DFT results

Crystal & Space group & System & Functional & Remark & Result \\
\hline
bare ruthenium(0001) & - & reaction Ru(tmm)(CO)3 → C7H5O3Ru* + H* (by C-H scission; Ru(tmm)(CO)3 = tricarbonyl(trimethylenemethane)ruthenium) at a full inhibitor layer of acetylacetone (enol) (bound by Hacac → C5H7O2* + ½ H2; 2.5 per nm²), 1.57 nm² cell & r2SCAN+rVV10 & - & partial charge of the reacting Ru atom at the transition state from Bader analysis 0.08 e; partial charge of the reacting C atom at the transition state from Bader analysis -0.35 e; partial charge of the reacting H atom at the transition state from Bader analysis -0.01 e \\
gas-phase ion-pair formation e⁻ + AcOMe → CH3C(O)OCH2⁺ + H⁻ + e⁻ & - & parent molecule: methyl acetate & ωB97M-V//ωB97X-D3(BJ) & not checked against measurements & thermochemical reaction threshold ΔE(0 K) 10.56 eV \\
amorphous In-W-Zn oxide (In:W:Zn = 3:1:2) & - & - & r2SCAN & a learned potential made the glass; not checked against measurements & percentage of 3-coordinated Zn 2 %; percentage of 4-coordinated Zn 71 %; percentage of 5-coordinated Zn 25 %; percentage of 6-coordinated Zn 2 % \\
gaseous Rh(PH3)⁺ & - & triplet, cation of: (phosphine)rhodium & PBE0-D3(BJ)//ωB97X-D3(BJ) & the singlet is spin-contaminated, so the true gap is probably about twice this & E$_{el}$(S = 0) − E$_{el}$(S = 1) 0.29 eV \\
copper at the Σ9 (221)[1$\bar{1}$0] symmetric tilt grain boundary in fcc iridium & - & substituting for Ir 2.4 Å from the boundary plane, one solute atom per 0.89 nm² & r2SCAN & this method missed its lab check & impurity segregation energy with respect to the substitutional position in bulk Ir (negative = attractive) -0.07 eV \\
alpha-quartz SiO2 & P3221 & interstitial Pt, charge +1, spin 1/2, about C2 symmetry, nucleus: O with 2 Si at 1.67 Å and 1 Pt at 2.05 Å, 2.05 Å from the atom with the most spin, mean of 2 alike & HSE06 & - & l = 1 component of the spin population in the atom's PAW sphere 0.008 electrons \\
amorphous InGaZnO_x (In/Ga/Zn molar ratio 5/1/6) & - & O atom (bonded to 2 In, 1 Ga and 1 Zn; 3.31 Å from the defect) at an O vacancy (charge 0; the missing O was bonded to 1 In and 3 Zn; nearest metals In at 1.5 Å, Zn at 1.5 Å, Zn at 2.4 Å, Zn at 2.9 Å and In at 3.5 Å) & r2SCAN & such values missed their lab check; a learned potential made the glass; it may ionize in a larger cell & nuclear quadrupole coupling constant C_Q of ¹⁷O -1.39 MHz; asymmetry η$_{Q}$ of the quadrupole coupling tensor 0.20 \\
rearranged form of amorphous InGaZnO4 with OH, after adsorbing 3.4 HCl per nm² & - & reaction HCl(g) → HCl(surface, split or whole), 1.16 nm² cell & HSE06//r2SCAN+rVV10 & not checked against measurements; a rebuilt layer, which a real surface needn't reach; one patch of a glass that a learned potential made & average reaction energy from zero to this coverage -1.38 eV; incremental reaction energy, averaged from 1.7 per nm² up to this coverage -1.13 eV \\
crystalline InF$_{3}$ & R-3c & etch reaction InF3(s) + 2 CH3OH(g) → InF(OCH3)2(g) + 2 HF(g) & ωB97M-V//r2SCAN+rVV10 & only r2SCAN+rVV10 has a lab check's verdict & total reaction energy per atom removed 4.15 eV \\
HfO$_{2}$/SiO$_{2}$ gate stack on Si(001) & - & O atom (bonded to 2 Si at 1.65 to 1.66 Å with an angle of 141°; 2.1 Å from the defect's centre; 0.1 Å into the Si from the Si/SiO2 interface at the channel's upper face) at a Si dangling bond (backed by two Si and one O) with added F (charge 0; 0.2 Å into the Si from the Si/SiO2 interface at the channel's upper face) in a stack & HSE06 ΔSCF & atoms' shifts narrowly missed their lab check; one small model of the interface & O 1s core-level shift relative to the same atom in the defect-free structure 0.18 eV \\
bare copper(111) & - & reaction [C4H10O3P]* + HfCp(NMe2)3 → NMe2* + [C4H10O3P]Hf(C5H5)(NMe2)2* (HfCp(NMe2)3 = (cyclopentadienyl)tris(dimethylamido)hafnium) at a full inhibitor layer of butylphosphonic acid (bound by BuPO3H2 → PC4H10O3* + ½ H2; 5.4 per nm²), 1.48 nm² cell, gas at 10 Pa & transition-state theory on rev-vdW-DF2//r2SCAN+rVV10 & not checked against measurements; a higher saddle may lie on the way; a product has no bond to the surface, and might desorb; a surface atom is drawn up, over an unknown barrier; an inhibitor lifts off the surface, over an unknown barrier; from a constrained structure, not a true saddle; the true top may be higher; with estimated vibrations & lg(k$_{rev}$/s⁻¹), T = 250 °C 11.2 \\
cubic NiAl intermetallic & Pm$\bar{3}$m & freestanding 0.72-nm-thick (100)-oriented thin film, 5 atomic layers, both faces Al-terminated, with 6.1 N atoms/nm² adsorbed in an ordered layer on the top face & r2SCAN & - & DOS(E$_{F}$) normalised by the number of atoms in the conductor 0.502 states/(eV atom) \\